First-principles data

* Nb2MoGe2Si4 (space group C2), at 6 GPa: PET-OMat-S (machine-learned potential) volume per atom 14 Å3/atom
* NiAu4 (space group I4/mmm): r2SCAN volume per atom 16 Å3/atom
* Sn2Pb7Si (space group Cm), at a pressure of 2 GPa: r2SCAN volume per atom 36 Å3/atom
* Lu4CO3 (space group Cmmm), biaxially strained by -3% in the (001) plane: PBEsol volume per atom 13 Å3/atom